We ran PBEsol ΔSCF on r2SCAN+rVV10 geometries on a surface Ru atom (bonded to 6 Al and 4 Ru, and to Cl of the adsorbate; 0.2 Å above the adsorbate-free surface's top heavy atom; one of 3 alike) beside intact adsorbed SnCl4 on bare RuAl(110) (coverage 1.00 per nm²) (remark: its lab check passed, but had no case like this; partly dissociated, with a bond stretched by over 18%; at best metastable, as a reacted form is lower) and found that its Ru 3d5/2 BE shift from the substrate signal is 0.17 eV.